DFT results

With DFT-LDA, we obtain for a neutral vacant vanadium site (Va_{V}) (site 1 of 2) in rhombohedral CGeV2 (R3m) (28 atoms per supercell, pure elements as reference) (remark: doubtful: it includes the strain energy of another functional's geometry) an E_form of 3.27 eV.